The (0001) surface of Ir2Pt in P-3m1 (6.7 Å slab) was studied in r2SCAN+SOC, where its E_vac − EF equals 5.60 eV.
A Ni-for-Pd substitution (NiPd) in PdAuAgIn in I-4m2 (on 1 of 8 sublattice sites) was studied in DFT-r2SCAN, where its electronic DOS in a window of about ±0.4 eV centered on the Fermi energy equals 0.357 states/eV per atom.
Ti2NbSn in P4/mmm was studied in DFT-HSE06, where its electronic DOS in a window of about ±0.4 eV centered on the Fermi energy equals 0.679 states/eV per atom.
Within DFT-PBEsol, Ba2Co3O5 in Immm is found to have a crystallographic density Dx of 6.757 g/cm3, an average nearest-neighbor distance of 2.073 Å, a lattice parameter along the a axis of 3.835 Å, a unit-cell parameter b of 3.882 Å, a lattice parameter c of 17.55 Å and an average bond length from Ba to its 8 closest atoms of 2.822 Å.